Na$_{2}$TaNbO$_{6}$ (sodium tantalum niobium oxide) [R3, no. 146] | MACE-MPA-0 (machine-learned potential) | formation energy per atom: -2.70 eV atom⁻¹
MgZn7S6Se2 [P3m1] | PET-MAD-S 1.6 (machine-learned potential) | formation energy per atom: -1.05 eV atom⁻¹